DFT results

Rh in Fm-3m, surface step with line direction [011] on the (100) plane, obtained from the unreconstructed stepped (5 -1 1) surface with single-layer steps and 6.7 Å terraces by r²SCAN+rVV10 on rescaled PBEsol geometries (remark: this method missed its lab check) => step formation energy per period 217 meV, step formation energy per length 81.0 meV/Å
Sc-doped wurtzite GaN with Sc on 58.3% of cation sites, stress-free, one Sc28Ga20N48 SQS, homogeneous ferroelectric reversal along the path through the layered-hexagonal nonpolar reference by DFT (LDA) => spontaneous polarization (half the charge switched along c) 62.1 μC/cm²
amorphous Si3N4 with 4.3 NH2 and 4.3 NH per nm², reaction [C5H7O2]* + Ru(EtCp)(NC4H4) → EtCp* + [C5H7O2]Ru(NC4H4) (Ru(EtCp)(NC4H4) = (ethylcyclopentadienyl)(pyrrolyl)ruthenium) at a full inhibitor layer of acetylacetone (enol) (bound by Hacac + NH2* → C5H7O2* + NH3; 3.4 per nm²), less one molecule per cell,, 1.16 nm² cell, gas at 10 Pa by transition-state theory on rev-vdW-DF2//r²SCAN+rVV10 (remark: not checked against measurements; from a constrained structure, not a true saddle; its edge-sharing tetrahedra may be unusually reactive; one patch of a glass that a learned potential made; the final products' energy is unknown; the slab has a lower form; with estimated vibrations) => log10 of the net rate per site in s⁻¹, ignoring competing reactions (150 °C) -67.5, log10 of the net rate per site in s⁻¹, ignoring competing reactions (250 °C) -54.9, log10 of the net rate per site in s⁻¹, ignoring competing reactions (350 °C) -46.4
interstitial O at the coincidence interface of B20 CoSi(001) with Ti-terminated TiN(111), A = 1.15 nm² per solute, coincidence lattice of 6:15 surface meshes, azimuthal rotation 0°, TiN strained by 1.5% and -2.4% by DFT (r2SCAN) (remark: not checked against measurements; an idealized interface, with no sites tried inside the TiN; may not be fully relaxed; the host has moments that may be an artifact; the interface was relaxed in a higher electronic state; the conductor would break within itself first) => free-surface segregation energy from an interstitial site in bulk CoSi (negative if bound) (solute on the TiN fracture surface) -6.70 eV